{"compound": "TaWGe4", "space_group": "P4/mmm", "system": "on the lattice of TaWSi4", "method": "PBE", "average DOS within approximately ±0.2 eV of the Fermi level [states/eV per atom]": 0.229}